Simulation summary

GaAs (F-43m), substitutional Se on the As site at the Ga-core 90° Shockley partial, Burgers vector 1/6⟨112⟩, line along ⟨110⟩, glide plane (111), core structure: glide set, with the double-period reconstruction, one defect per 16.0 Å of line by r2SCAN → nearest-neighbour distance of Se in the bulk, charge state +1 2.56 Å, Löwdin charge of Se in the bulk, charge state +1 0.00 e
GaN (P63mc), selenium on the nitrogen sublattice at a threading mixed dislocation with b = 1/3⟨11-23⟩, b = 1/3⟨11-23⟩, line direction [0001], slip plane (1-100), lowest-energy core found, one defect every 10.4 Å along the line by r2SCAN → nearest-neighbour distance of Se in the bulk, charge state +1 2.32 Å, Löwdin charge of Se in the bulk, charge state +1 0.02 e
InP (F-43m), Se on P's site at the P core of the 30° Shockley partial, Burgers vector 1/6⟨112⟩, line along ⟨110⟩, glide plane (111), core structure: glide set, with its core atoms paired along the line, one defect per 16.7 Å of line by r2SCAN → shortest interatomic distance to Se at the core in charge state +1 2.73 Å, q_Löwdin(Se) at the dislocation core, defect charge q = +1 -0.21 e, core-centre distance of the minimum-energy site, charge +1 3.7 Å, excess Voronoi volume, in the undecorated dislocation core, of the lowest-energy site for defect charge +1 3.3 %